Calculated properties

compound  space group  case  functional  remark  result
Mn3Co4Si  No. 139  -  r²SCAN+rVV10  -  formation energy from the elements -0.35 eV/atom
Ga3AlAsSb3  No. 8  -  PBEsol  without LO-TO splitting  ω_max(Γ) 327 1/cm
YPd  Cmcm  -  r²SCAN  -  near-Fermi-level density of states (DOS, window half-width ≈ 0.2 eV) 0.662 states/eV per atom; Fermi velocity averaged over the Fermi surface 4.844 10⁵ m/s
Ba3La3AlGa2Si3  No. 5  -  PBEsol  without LO-TO splitting  ω_max(Γ) 333 1/cm
Sb4Se3  R-3m  -1% uniaxial strain along [1-100]  HSE06+D3(BJ)  -  theoretical VBM–CBM gap 0.00 eV
PbO  No. 186  -  rVV10  -  lowest optical-branch frequency at the BZ center (negative for an imaginary mode) 18.87 1/cm
MoPtNi2  No. 119  -  HSE06  -  mean atomic volume 12.7 Å^3/atom
Ga2AlN2P  Cm  -  HISS+SOC  -  mean atomic volume 13.4 Å^3/atom